{"compound": "FeSbTe", "space_group": "P2₁/c", "method": "DFT (PBEsol)", "hole eff. mass (directional harmonic avg.) [m0]": 0.646}
{"compound": "Li₅PTe", "space_group": "P4/mmm", "method": "OFR2", "remark": "doubtful", "hole eff. mass (directional harmonic avg.) [m0]": 0.510}
{"compound": "BaAl₂ZrO₆", "space_group": "P2₁/c", "system": "pressure: 2.5 GPa", "method": "r2SCAN+rVV10", "hole eff. mass (directional harmonic avg.) [m0]": 1.490}
{"compound": "C₂H₆Hg", "space_group": "P2₁/c", "method": "r2SCAN meta-GGA", "remark": "doubtful", "hole eff. mass (directional harmonic avg.) [m0]": 2.135}
{"compound": "chalcopyrite-type CuPN₂", "system": "+0.8% equibiaxial strain in (100)", "method": "DFT (PBEsol)", "remark": "doubtful", "hole eff. mass (directional harmonic avg.) [m0]": 1.740}
{"compound": "LaAlSiO", "space_group": "P6₃mc", "system": "pressure: 7.5 GPa", "method": "r2SCAN meta-GGA", "hole eff. mass (directional harmonic avg.) [m0]": 0.770}
{"compound": "C₃₄H₁₆", "space_group": "P2₁/c", "system": "ε_biax = -2.25% in the (001) plane, all other strains zero", "method": "r2SCAN+rVV10", "hole eff. mass (directional harmonic avg.) [m0]": 2.128, "energy difference ΔE with respect to the unstrained lattice [meV/atom]": 1.225, "avg. in-plane stress (+ = tension) [GPa]": -1.093}
{"compound": "CdIn₄P₄Se", "space_group": "R3m", "method": "TASK", "hole eff. mass (directional harmonic avg.) [m0]": 0.253}
{"compound": "α-AgGaO₂", "space_group": "R-3m", "system": "+1.5% equibiaxial strain in (0001)", "method": "GLLB-SC", "remark": "doubtful", "hole eff. mass (directional harmonic avg.) [m0]": 1.119}
{"compound": "C₉H₅N", "space_group": "P-1", "system": "pressure: 4 GPa", "method": "HSE06+D3(BJ)", "remark": "doubtful", "hole eff. mass (directional harmonic avg.) [m0]": 2.080}
{"compound": "NaLi₂Rh₃S₆", "space_group": "R-3", "system": "+1.6% axial strain along [0001] at fixed cross-section", "method": "vdW-DF-cx", "hole eff. mass (directional harmonic avg.) [m0]": 1.338}
{"compound": "C₁₈H₁₆O₄S₂", "space_group": "P2₁/c", "method": "r2SCAN+D4", "hole eff. mass (directional harmonic avg.) [m0]": 4.356}
{"compound": "α-NiMoO₄", "system": "+0.8% equibiaxial strain in (001)", "method": "DFT (PBEsol)", "remark": "doubtful", "hole eff. mass (directional harmonic avg.) [m0]": 3.975}
{"compound": "willemite-II Si₃N₄", "system": "+1.5% equibiaxial strain in (001)", "method": "DFT (PBEsol)", "remark": "doubtful", "hole eff. mass (directional harmonic avg.) [m0]": 1.326}
{"compound": "Ca₂NbN₃", "space_group": "C2/c", "system": "ε_biax = -3% in the (010) plane, all other strains zero", "method": "DFT (PBEsol)", "hole eff. mass (directional harmonic avg.) [m0]": 1.534, "energy difference ΔE with respect to the unstrained lattice [meV/atom]": 18.75, "avg. in-plane stress (+ = tension) [GPa]": -6.806}
{"compound": "Ga₂Te₂ClBr", "space_group": "Cm", "method": "DFT-LDA", "hole eff. mass (directional harmonic avg.) [m0]": 0.522}
{"compound": "Al₄PAsSb₂", "space_group": "Cm", "system": "uniaxial strain ∥ [001]: -3%", "method": "r2SCAN meta-GGA", "hole eff. mass (directional harmonic avg.) [m0]": 0.257, "energy difference ΔE with respect to the unstrained lattice [meV/atom]": 7.394, "uniaxial stress σ (positive in tension) [GPa]": -3.074}
{"compound": "C₂H₄N₂S₂", "space_group": "P2₁/c", "method": "rVV10", "remark": "doubtful", "hole eff. mass (directional harmonic avg.) [m0]": 2.473}
{"compound": "2H-GaP", "system": "shear strain of +1.12% between the [1-100] and [11-20] directions", "expt.": "unstrained GaP (phase not stated): hole mass 0.6 m_e (4 K)", "method": "DFT (PBEsol)", "hole eff. mass (directional harmonic avg.) [m0]": 0.263, "energy difference ΔE with respect to the unstrained lattice [meV/atom]": 0.421, "tangential stress [GPa]": 0.599}
{"compound": "CaAu2GeS2Se2", "space_group": "C2", "system": "+2.4% biaxial strain in the (100) plane", "method": "rev-vdW-DF2", "hole eff. mass (directional harmonic avg.) [m0]": 0.626, "energy difference ΔE with respect to the unstrained lattice [meV/atom]": 3.395, "avg. in-plane stress (+ = tension) [GPa]": 0.956}
{"compound": "PtZrTiSe6", "space_group": "Cm", "method": "rev-vdW-DF2", "remark": "doubtful: the gap is so narrow that the bands may be inverted", "hole eff. mass (directional harmonic avg.) [m0]": 0.484}
{"compound": "CsK2InBr4", "space_group": "I4/mmm", "method": "r2SCAN-L", "hole eff. mass (directional harmonic avg.) [m0]": 0.535}
{"compound": "Cs₂NaGaBr₆", "space_group": "Fm-3m", "method": "DFT (PBEsol)", "remark": "doubtful", "hole eff. mass (directional harmonic avg.) [m0]": 1.164}
{"compound": "SrCaLa₂Ag₂Se₆", "space_group": "Pm", "method": "r2SCAN meta-GGA", "hole eff. mass (directional harmonic avg.) [m0]": 0.779}
{"compound": "C₆H₉N₅Pd", "space_group": "P-1", "system": "pressure: 2 GPa", "method": "r2SCAN+rVV10", "remark": "doubtful", "hole eff. mass (directional harmonic avg.) [m0]": 2.996}
{"compound": "Al₅Ga₂P₆As", "space_group": "R3m", "method": "r2SCAN meta-GGA", "hole eff. mass (directional harmonic avg.) [m0]": 0.397}
{"compound": "Rb₂NaNF₆", "space_group": "Fm-3m", "method": "DFT-LDA", "remark": "doubtful", "hole eff. mass (directional harmonic avg.) [m0]": 6.183}
{"compound": "CaBi₂TiO₆", "space_group": "R3", "system": "pressure: 16 GPa", "method": "AM05", "hole eff. mass (directional harmonic avg.) [m0]": 0.998}
{"compound": "La₂BiAsO₄Te₂", "space_group": "Amm2", "method": "DFT (PBEsol)", "remark": "doubtful: the gap is so narrow that the bands may be inverted", "hole eff. mass (directional harmonic avg.) [m0]": 0.739}
{"compound": "AgGaSe2O8", "space_group": "C2/m", "system": "+3.6% uniaxial strain along [001]", "method": "DFT (PBEsol)", "remark": "doubtful: two programs disagree under PBEsol", "hole eff. mass (directional harmonic avg.) [m0]": 3.370}
{"compound": "C₄H₈N₂O₂Se", "space_group": "P-1", "system": "uniaxial strain ∥ [010]: -3%", "method": "rVV10", "remark": "doubtful", "hole eff. mass (directional harmonic avg.) [m0]": 3.191}
{"compound": "C₆H₈B₂Te₄", "space_group": "P-1", "method": "DFT-LDA", "hole eff. mass (directional harmonic avg.) [m0]": 1.523}